Computed values

Q: What does r2SCAN+rVV10 give for a Pca2_1 HfO2 (010) slab in vacuum (6 cation layers) (P ∥ c, 1 × (O → 2 F) per face, 26 Å² cell) (remark: not checked against measurements)?
A: The average metal–oxygen bond distance for surface O bonded to 4 cations is 2.19 Å and the average net atomic charge (Bader) of surface oxygen with 4 cation neighbors is -1.35 e.

Task: estimate the r2SCAN+rVV10 result for a free-standing (-111) film of 5 cation layers cut from monoclinic (P21/c) ZrO2 (with 1 NH3 taken up on each face per 44 Å² cell) (remark: not checked against measurements).
Answer: average metal–oxygen bond distance for surface O bonded to 4 cations 2.20 Å and average net atomic charge (Bader) of surface oxygen with 4 cation neighbors -1.36 e

Task: estimate the r2SCAN+rVV10 result for a freestanding Hf0.5Zr0.5O2 membrane with (100) faces and 6 cation layers, derived from the monoclinic P21/c polymorph (layer-by-layer Hf/Zr alternation, 1 O per surface exchanged for F (2 F per O) in a 27 Å² cell) (remark: not checked against measurements).
Answer: mean d(M–O_4c) on the higher-E_vac face 2.22 Å and average Bader charge of O bonded to 4 cations at the surface with the higher vacuum level -1.37 e